Simulation summary

Crystal	Symmetry	Case	Theory	Lowest zone-centre optic mode frequency (negative when imaginary) [cm⁻¹]	Average electronic part of the relative permittivity	Zero-frequency electronic refractive index (directional average)	Δn (n_e − n_o)
Cs2 F4 Zn1	#139	using the Fr₂ZnF₄ cell parameters	DFT-PBEsol	56.75	2.508	1.584	-0.022